First-principles data

Compound  System  Functional  Remark  Ideal coercive field from the steepest point of the switching energy profile, forward [MV/cm]  Backward-switching intrinsic E$_c$, from the steepest gradient of the energy–polarization path [MV/cm]
wurtzite AlN containing 41.7 at.% scandium relative to total cations  (0001) film at +3% biaxial strain, one quasi-random Al28Sc20N48 cell, uniform polarization reversal through the layered hexagonal structure  r2SCAN  the same calculation in r2SCAN+rVV10 missed its lab check; real films switch at far lower fields  6.4  6.6
cation-deficient wurtzite AlN with 2.08% of cation sites vacant to compensate Si on 6.25% of cation sites  stress-free, one quasi-random Al44Si3N48 cell, uniform polarization reversal through the layered hexagonal structure  PBEsol  the same calculation in r2SCAN+rVV10 missed its lab check; real films switch at far lower fields  27.0  27.1
wurtzite AlN containing 33.3 at.% scandium relative to total cations  (0001) film at +1% biaxial strain, one quasi-random Al32Sc16N48 cell, uniform polarization reversal through the layered hexagonal structure  PBEsol  the same calculation in r2SCAN+rVV10 missed its lab check; real films switch at far lower fields  14.5  14.4
wurtzite Al0.75Sc0.25N with Y on 16.7% of the cation sites  stress-free, one quasi-random Al28Sc12Y8N48 cell, uniform polarization reversal through the layered hexagonal structure  r2SCAN+rVV10  this method missed its lab check; real films switch at far lower fields  14.4  15.8
polar orthorhombic HfO$_2$ (space group 29) with cation-site Sc at 6.25% and compensating O vacancies on 1.56% of the O sublattice  stress-free, one quasi-random Hf30Sc2O63 cell, uniform polarization reversal with the polar and spacer layers swapping roles  PBEsol  the same calculation in r2SCAN+rVV10 missed its lab check; another path to the same state is lower; real films switch at far lower fields  17.0  15.5
polar orthorhombic (Pca21) HfO2 with La on 6.25% of the cation sites and compensating vacancies on 1.56% of the O sites, with the dopants filling adjacent cation planes in turn, normal to the polar phase's c axis  stress-free, Hf30La2O63 cell, uniform polarization reversal through the tetragonal structure  PBEsol  the same calculation in r2SCAN+rVV10 missed its lab check; the tetragonal structure is distorted; real films switch at far lower fields  20.9  8.4
polar orthorhombic (Pca21) Hf0.5Zr0.5O2 with Gd on 12.5% of the cation sites and Ta on 12.5% of the cation sites  stress-free, one quasi-random Hf12Zr12Gd4Ta4O64 cell, uniform polarization reversal with the polar and spacer layers swapping roles  r2SCAN  the same calculation in r2SCAN+rVV10 missed its lab check; another path to the same state is lower; real films switch at far lower fields  7.4  10.7
Hf$_{0.5}$Zr$_{0.5}$O$_2$ in the polar orthorhombic Pca2_1 structure with Gd replacing 6.25% and Ti replacing 3.12% of the cations, charge-balanced by vacancies on 1.56% of the O sites  stress-free, one quasi-random Zr15Hf14Gd2TiO63 cell, uniform polarization reversal with the polar and spacer layers swapping roles  r2SCAN+rVV10  this method missed its lab check; real films switch at far lower fields  8.7  7.4
Si-alloyed polar Pca2₁ HfO$_2$ with Si on 6.25% of cation sites  stress-free, one quasi-random Hf30Si2O64 cell, uniform polarization reversal through the tetragonal structure  r2SCAN  the same calculation in r2SCAN+rVV10 missed its lab check; the tetragonal structure is distorted; real films switch at far lower fields  11.2  28.5
wurtzite Al0.67Sc0.33N with O on 6.25% of the anion sites and compensating vacancies on 2.08% of the cation sites  stress-free, one quasi-random Al31Sc16N45O3 cell, uniform polarization reversal through the layered hexagonal structure  LDA  the same calculation in r2SCAN+rVV10 missed its lab check; real films switch at far lower fields  8.9  8.7
Si-alloyed polar Pca2₁ HfO$_2$ with Si on 6.25% of cation sites  (111) film at +1% biaxial strain, one quasi-random Hf30Si2O64 cell, uniform polarization reversal with oxygen crossing the cation planes, through Pbcm  r2SCAN+rVV10  this method missed its lab check; real films switch at far lower fields  19.9  21.6
polar orthorhombic ZrO$_2$ (space group 29) with cation-site Mg at 3.12% and compensating O vacancies on 1.56% of the O sublattice  (111) film at -3% biaxial strain, one quasi-random Zr31MgO63 cell, uniform polarization reversal with oxygen crossing the cation planes, through Pbcm  r2SCAN+rVV10  this method missed its lab check; real films switch at far lower fields  11.8  12.1
wurtzite GaN containing 8.33 at.% yttrium relative to total cations  (0001) film at +1% biaxial strain, one quasi-random Ga44Y4N48 cell, uniform polarization reversal through the layered hexagonal structure  LDA  the same calculation in r2SCAN+rVV10 missed its lab check; real films switch at far lower fields  37.7  37.8
cation-codoped polar orthorhombic ZrO$_2$ containing Gd (6.25% of cation sites) and Ta (6.25% of cation sites)  stress-free, one quasi-random Zr28Gd2Ta2O64 cell, uniform polarization reversal with the polar and spacer layers swapping roles  PBEsol  the same calculation in r2SCAN+rVV10 missed its lab check; real films switch at far lower fields  8.9  10.3
cation-codoped polar orthorhombic ZrO$_2$ containing La (6.25% of cation sites) and Nb (6.25% of cation sites)  stress-free, one quasi-random Zr28La2Nb2O64 cell, uniform polarization reversal with the polar and spacer layers swapping roles  LDA  the same calculation in r2SCAN+rVV10 missed its lab check; real films switch at far lower fields  7.6  8.6
cation-codoped polar orthorhombic ZrO$_2$ containing Ga (6.25% of cation sites) and Nb (6.25% of cation sites)  stress-free, one quasi-random Zr28Ga2Nb2O64 cell, uniform polarization reversal with the polar and spacer layers swapping roles  r2SCAN  the same calculation in r2SCAN+rVV10 missed its lab check; another path to the same state is lower; real films switch at far lower fields  8.8  6.8
polar orthorhombic ZrO$_2$ (space group 29) with cation-site Sc at 6.25% and compensating O vacancies on 1.56% of the O sublattice  (111) film at +1% biaxial strain, one quasi-random Zr30Sc2O63 cell, uniform polarization reversal with oxygen crossing the cation planes, through Pbcm  LDA  the same calculation in r2SCAN+rVV10 missed its lab check; real films switch at far lower fields  16.7  16.3
polar orthorhombic HfO$_2$ doped with 50% Zr (cation-site basis), dopant-ordered by filling adjacent cation planes perpendicular to the Pca2_1 c axis in turn  stress-free, Hf16Zr16O64 cell, uniform polarization reversal with oxygen crossing the cation planes, through Pbcm  r2SCAN  the same calculation in r2SCAN+rVV10 missed its lab check; real films switch at far lower fields  16.5  16.5
wurtzite AlN with Er on 25% of the cation sites  stress-free, one quasi-random Al36Er12N48 cell, uniform polarization reversal through the layered hexagonal structure  r2SCAN+rVV10  this method missed its lab check; real films switch at far lower fields  26.6  24.1
polar orthorhombic ZrO$_2$ (space group 29) with cation-site Sr at 3.12% and compensating O vacancies on 1.56% of the O sublattice  (001) film at -3% biaxial strain, one quasi-random Zr31SrO63 cell, uniform polarization reversal with the polar and spacer layers swapping roles  PBEsol  the same calculation in r2SCAN+rVV10 missed its lab check; real films switch at far lower fields  9.0  7.1
polar orthorhombic (Pca21) Hf0.5Zr0.5O2 with Al on 6.25% of the cation sites, Ce on 3.12% of the cation sites and compensating vacancies on 1.56% of the O sites  stress-free, one quasi-random Zr15Hf14Al2CeO63 cell, uniform polarization reversal with oxygen crossing the cation planes, through Pbcm  LDA  the same calculation in r2SCAN+rVV10 missed its lab check; real films switch at far lower fields  14.5  15.0
polar orthorhombic Hf$_{0.5}$Zr$_{0.5}$O$_2$ (space group 29) with cation-site Dy at 6.25% and compensating O vacancies on 1.56% of the O sublattice  stress-free, one quasi-random Hf15Zr15Dy2O63 cell, uniform polarization reversal through the tetragonal structure  r2SCAN+rVV10  this method missed its lab check; real films switch at far lower fields  10.7  8.3
wurtzite Ga$_{0.75}$Sc$_{0.25}$N containing 4.17 at.% lanthanum relative to total cations  stress-free, one quasi-random Ga34Sc12La2N48 cell, uniform polarization reversal through the layered hexagonal structure  PBEsol  the same calculation in r2SCAN+rVV10 missed its lab check; real films switch at far lower fields  22.7  22.8
polar orthorhombic (Pca21) Hf0.5Zr0.5O2 with Ce on 6.25% of the cation sites  (111) film at -2% biaxial strain, one quasi-random Hf15Zr15Ce2O64 cell, uniform polarization reversal with the polar and spacer layers swapping roles  PBEsol  the same calculation in r2SCAN+rVV10 missed its lab check; real films switch at far lower fields  8.8  8.2
polar orthorhombic (Pca21) Hf0.5Zr0.5O2 with Si on 6.25% of the cation sites  (111) film at 0% biaxial strain, one quasi-random Hf15Zr15Si2O64 cell, uniform polarization reversal through the tetragonal structure  LDA  the same calculation in r2SCAN+rVV10 missed its lab check; the tetragonal structure is distorted; real films switch at far lower fields  25.6  9.2
polar orthorhombic ZrO$_2$ (space group 29) with cation-site Y at 6.25% and compensating O vacancies on 1.56% of the O sublattice  (001) film at +2% biaxial strain, one quasi-random Zr30Y2O63 cell, uniform polarization reversal with oxygen crossing the cation planes, through Pbcm  r2SCAN+rVV10  this method missed its lab check; real films switch at far lower fields  14.7  13.9
polar orthorhombic Hf$_{0.5}$Zr$_{0.5}$O$_2$ (space group 29) with cation-site Sc at 6.25% and compensating O vacancies on 1.56% of the O sublattice  stress-free, one quasi-random Hf15Zr15Sc2O63 cell, uniform polarization reversal with the polar and spacer layers swapping roles  r2SCAN  the same calculation in r2SCAN+rVV10 missed its lab check; another path to the same state is lower; real films switch at far lower fields  14.7  12.8
polar orthorhombic HfO$_2$ (space group 29) with cation-site La at 6.25% and compensating O vacancies on 1.56% of the O sublattice  stress-free, one quasi-random Hf30La2O63 cell, uniform polarization reversal with oxygen crossing the cation planes, through Pbcm  LDA  the same calculation in r2SCAN+rVV10 missed its lab check; real films switch at far lower fields  18.9  18.2
polar o-HfO$_2$ co-doped with cation-site Sc (6.25%) and anion-site F (3.12%)  stress-free, one quasi-random Hf30Sc2O62F2 cell, uniform polarization reversal with the polar and spacer layers swapping roles  r2SCAN+rVV10  this method missed its lab check; another path to the same state is lower; real films switch at far lower fields  18.3  13.9
Si-alloyed polar Pca2₁ Hf$_{0.5}$Zr$_{0.5}$O$_2$ with Si on 3.12% of cation sites  stress-free, one quasi-random Zr16Hf15SiO64 cell, uniform polarization reversal with oxygen crossing the cation planes, through Pbcm  LDA  the same calculation in r2SCAN+rVV10 missed its lab check; real films switch at far lower fields  22.8  19.7
polar orthorhombic (Pca21) ZrO2 with Sr on 3.12% of the cation sites and compensating vacancies on 1.56% of the O sites  stress-free, one quasi-random Zr31SrO63 cell, uniform polarization reversal with oxygen crossing the cation planes, through Pbcm  r2SCAN  the same calculation in r2SCAN+rVV10 missed its lab check; real films switch at far lower fields  15.2  15.2
polar orthorhombic Hf$_{0.5}$Zr$_{0.5}$O$_2$ (space group 29) with cation-site Cr at 6.25% and compensating O vacancies on 1.56% of the O sublattice  stress-free, one quasi-random Hf15Zr15Cr2O63 cell, uniform polarization reversal through the tetragonal structure  LDA  the same calculation in r2SCAN+rVV10 missed its lab check; the tetragonal structure is distorted; real films switch at far lower fields  13.6  30.7